First-principles data

At the MACE-MPA-0 (machine-learned potential) level, KBiSn<sub>2</sub>O<sub>6</sub> [Fm-3m] shows a polycrystalline longitudinal sound velocity of 6.169 km/s, a v<sub>t</sub> (polycrystal) of 3.394 km/s and an elastic Debye temperature θ<sub>D</sub> of 473.2 K.